Computed values

With LAK on r2SCAN geometries, we obtain for an O atom (neighbours Ga at 1.84 Å (which has 4 O), In at 2.17 Å (5 O), In at 2.27 Å (4 O); 3.09 Å from the defect) at an O vacancy (charge +1; the missing O was bonded to 3 In and 1 Ga; nearest metals In at 2.0 Å, In at 2.3 Å, In at 2.5 Å, Ga at 2.7 Å and Zn at 3.5 Å) in low-density amorphous structure of InGaZnO4 at 4.75 grams per cubic centimetre (remark: a learned potential made the glass; this form is never the stable one in HSE06) an atomic s spin population ρ_s in the PAW sphere of 0.010 electrons and a p-orbital spin population in the atom's PAW sphere of 0.056 electrons.

With PBE0-D3(BJ)/SMD//B3LYP-D4, we obtain for the aqueous cleavage of the Si-N bond of SiF3-NHSiH3 (a cluster model of silicon nitride) by F⁻ (1 further explicit water, etchant at 1 mol/L, associative path) (remark: this method missed its lab check; with so few waters the separated reactants lie too high, so the etchant seems too reactive) a Gibbs free energy of association of the separated reactants into the reactant complex at 25 °C of -0.5 kJ mol⁻¹, a Gibbs free energy change at 25 °C from the separated reactants to transition state 1 (Si-F bond-forming step) of 9.2 kJ mol⁻¹, a relative Gibbs energy of intermediate 1 (adduct, 25 °C, separated reactants = 0) of -68.9 kJ mol⁻¹, a Gibbs free energy of TS2 (Si–O bond formation with H transfer) relative to the separated reactants at 25 °C of -2.3 kJ mol⁻¹, a G_rel of intermediate 2 (adduct, 25 °C, reference: reactants at infinite separation) of -74.8 kJ mol⁻¹ and a ΔG(TS3, Si–N cleavage) vs. separated reactants at 25 °C of -59.7 kJ mol⁻¹.

With r2SCAN + T-matrix and Boltzmann transport, we obtain for B on Be's site in wurtzite BeO (P63mc) (charge -1, B relaxed off the site, no free-carrier scattering, 1e20 defects/cm³, averaged over directions) (remark: this method missed its lab check on dopants that give free carriers; the defect's scattering is probably a little low) a phonon thermal conductivity at 300 K with mean free paths limited to 20 nm by boundary scattering of 39.0 W/m-K, a phonon thermal conductivity at 300 K with mean free paths limited to 100 nm by boundary scattering of 73.9 W/m-K and a phonon thermal conductivity at 300 K with mean free paths limited to 1000 nm by boundary scattering of 107 W/m-K.

With PBE0-D3(BJ)/SMD//B3LYP-D4, we obtain for the aqueous oxidation of the Si-Si bond of Si(SiH3)3-SiH3 (a cluster model of silicon) by peracetic acid (3 further explicit waters, etchant at 1 mol/L, one-step oxidation) (remark: this method missed its lab check) a Gibbs free energy of association of the separated reactants into the reactant complex at 25 °C of 21.8 kJ mol⁻¹, a Gibbs energy of the transition state relative to the separated reactants (2 Si-O bonds form, Si-Si breaks, O-O breaks and 3 H transfers, 25 °C) of 96.6 kJ/mol and a G(product complex) − G(separated reactants) at 25 °C of -421.2 kJ mol⁻¹.

With PBE0-D3(BJ), we obtain for the gas-phase reaction MoOCl3 + SiH4 → Mo(O)HCl2 + SiH3Cl (remark: not checked against measurements) a heat of reaction at 298 K (ΔH, negative if exothermic) of 7.9 kJ mol⁻¹ and a ΔS_rxn at 298 K and 1 bar of 14 J/(mol K).

Calculations on L12 NbRu3 (Pm-3m, No. 221) (single-crystalline, specularity parameter p = 0, average over crystal orientations) with r2SCAN + a Boltzmann size-effect model (remark: not checked against measurements; its bulk resistivity comes from a calculation that missed its lab check) yield a ρ_film (5 nm, 295 K) of 18.1 μΩ-cm, a ρ_film (10 nm, 295 K) of 15.5 μΩ-cm, a ρ_film (20 nm, 295 K) of 14.1 μΩ-cm and a ρ_film (50 nm, 295 K) of 13.3 μΩ-cm.

With ωB97X-D3(BJ), we obtain for gaseous InEt (name: ethylindium) a stockholder (Hirshfeld) charge on In of 0.28 e and an ethyl ligand charge (Hirshfeld) of -0.28 e.

With optB88-vdW//rev-vdW-DF2, we obtain for Mo(NH2)I3* dissociation to Mo(NH2)I2* and I* on the Mo/N termination of β-Mo2N(001) (remark: this method puts whole depositions too far uphill; the program warned about an electronic state; close to its periodic image, so may depend on the cell's size) a ΔE of reaction with adsorbates at infinite separation of -0.44 eV.

Calculations on the reaction SiH2CH3* → SiH2* + CH3* (decomposition of an adsorbed fragment; the group's CH3 moves to a surface Ge atom that is two bonds from its site, and its Si atom bonds to a surface Ge atom that is two bonds from its site) at the two atoms of one dimer (Ge-SiH2CH3 and Ge-H) on otherwise clean 1 ML Ge/Si(001)-(2×1) (cell cross-section 2.36 nm² parallel to the surface) with RPBE//r2SCAN+rVV10 (remark: not checked against measurements) yield a reaction energy to the product, at the best site found of 0.11 eV.

Calculations on a free-standing (111) film of 5 cation layers cut from polar orthorhombic (Pca21) ZrO2 (polar axis c, 1×2 cell, with 3 × (OH⁻ added on the positive face and H⁺ added on the negative face) per 92 Å² cell) with r2SCAN on r2SCAN+rVV10 geometries (remark: not checked against measurements; includes the effect of the field from its faces' net charge) yield a surface excess energy per unit area relative to the parent crystal and gaseous H2O at 0 K, averaged over both sides of 0.866 J m-2, an E − E_ref (ref.: bulk monoclinic P21/c with isolated H2O at 0 K) of 297.2 meV per cation and a reaction energy ΔE per +/− charge pair deposited on the surfaces of the adsorbate-free slab, with H2O as reactant (negative if downhill) of -1.839 eV.

With r2SCAN+rVV10, we obtain for tetrakis(dimethylamido)hafnium adsorbed on a full inhibitor layer of benzotriazole (bound by benzotriazole + NH2* → C6H4N3* + NH3; 3.4 per nm²) on amorphous Si3N4 with 4.3 NH2 and 4.3 NH per nm² (1.16 nm² cell) (remark: one patch of a glass that a learned potential made; the slab has a lower form) a shortest distance from the molecule's N to an inhibitor's H of 2.33 Å, a height of the precursor's Hf relative to the undisturbed layer's topmost non-H atom of 2.1 Å and an adsorbate net charge from Bader analysis of 0.01 e.

Calculations on the gas-phase dissociative ionization e⁻ + α-terpinene → C9H13 (SMILES C[CH]C1=CC=C(C)CC1) + CH3⁺ + 2 e⁻ (parent molecule: 1-isopropyl-4-methyl-1,3-cyclohexadiene) with PBE0-D3(BJ)//ωB97X-D3(BJ) yield a reaction threshold energy from thermochemistry at 0 K of 12.64 eV.